Calculated properties

| compound | system | method | remark | result |
|---|---|---|---|---|
| reaction H2* → 2 H* on Si-terminated CoSi2(111) precovered with 2.0 Co(Cp) per nm² | surface cell area 1.49 nm² | rev-vdW-DF2 | this method missed its lab check on clean surfaces' barriers; the clean surface was searched harder than the layer; the clean surface's cell may differ in width; the clean surface's value is doubtful; it binds differently on the clean surface | ΔE$_a$,app (covered − clean), with gas-phase reference states 0.39 eV |
| amorphous indium-gallium oxide (1:5 In:Ga) | O atom (bonded to 1 In and 2 Ga at 1.79 to 2.16 Å), pristine structure from quench run 1 | r2SCAN with semicore states | such values missed their lab check; a learned potential made the glass | ¹⁷O quadrupole coupling C_Q (eQV_zz/h) 5.19 MHz |
| bare NiSi(010), in the setting Pnma, whose b is the shortest axis | reacted AlEt3 (split into C4H10Al (on Ni) and C2H5 (on Si)), coverage 0.89 per nm² | r2SCAN on r2SCAN+rVV10 geometries | the thin slab distorts; the surface is metastable, as it has a lower form; other products may be lower | work function Φ of the adsorbate/substrate system 4.16 eV |
| freestanding GaSe monolayer with two adjacent Se vacancies in the same Se plane | - | HSE06 | not checked against measurements | formation energy in the neutral charge state (μ_Se from bulk Se) 5.74 eV; formation energy of the neutral defect under Ga-rich conditions 2.90 eV; formation energy of the neutral defect under Se-rich conditions 5.74 eV |
| atomic H adsorbed on Rh(211) precovered with 2.2 (Cp) per nm² | 1.78 nm² cell | rev-vdW-DF2 | - | Bader charge on the adsorbate (net) -0.14 e; change in surface work function after adsorption 0.00 eV; highest harmonic wavenumber of the adsorbate 1278 cm⁻¹ |
| one Ne atom on free-standing pristine monolayer 1T-PtSe2 | in its physisorption well | r2SCAN+rVV10 | - | out-of-plane distance from the sheet's midplane 4.16 Å; Bader effective charge of Ne -0.01 e; shortest guest–sheet Ne–Se distance 3.51 Å; maximum displacement d$_{max}$ of any atom in the sheet 0.00 Å; net spin moment 0.00 μB |
| otherwise clean GaAs(001)-c(4×4)α | reaction H2(g) + CH3* → H* + CH4(g) (exchange with a surface group; the molecule's H atom bonds to the surface group's C atom, and the rest of the molecule stays on the surface) at a surface Ga atom, a neighbouring As bears H, the dimer is the middle one of its block, 1.28 nm² cell | r2SCAN+rVV10 | - | ΔZPE‡ (transition state minus adsorbed state) 0.02 eV; ZPE correction to the transition state energy, referenced to the separated reactants 0.07 eV; zero-point energy correction to the adsorption energy before reaction 0.05 eV; ZPE(separated products) − ZPE(separated reactants) 0.15 eV |
| [CoCl$_4$(OH)]²⁻ in aqueous solution | trigonal bipyramidal, quintet | B3LYP-D4/C-PCM with no outer waters | - | highest ν$_{harm}$ 3716 cm⁻¹ |
| Si(001)-(2×1):H surface, apart from the reacting sites | reaction SiH3Cl(g) → SiH3* + Cl* (dissociative adsorption; SiH3 goes to the Ge atom and Cl to the Si atom) at the two atoms of one dimer (bare Si and bare Ge), 2.36 nm² surface cell | transition-state theory on ωB97M-V//r2SCAN+rVV10 with a CCSD(T) cluster correction | r2SCAN+rVV10 missed its lab check on barriers | common logarithm of the rate constant in s⁻¹ for the adsorbed reactant to cross the barrier at 800 °C 10.5; common logarithm of the rate constant in s⁻¹ for the adsorbed reactant to cross the barrier at 1000 °C 10.7 |
| cleavage of the NbF$_5$–H$_2$O bond in gas-phase NbF$_5$(OH$_2$) | - | ωB97M-V//ωB97X-D3(BJ) | not checked against measurements | bond dissociation energy (BDE) at 0 K 0.81 eV |
| gas-phase dissociative ionization e⁻ + GaCl(NEtMe) → Ga(NEtMe)⁺ + Cl + 2 e⁻ | - | CCSD(T)//ωB97X-D3(BJ) | not checked against measurements | E$_{th}$ (thermochemical, 0 K) 9.88 eV |
| gaseous AlCl2(OH2)⁺ | singlet, cation of: aquadichloroaluminium | ωB97X-D3(BJ) | - | Hirshfeld charge on Al 0.73 e; partial charge per Cl atom (Hirshfeld) -0.08 e; Hirshfeld charge on the aqua ligand 0.42 e |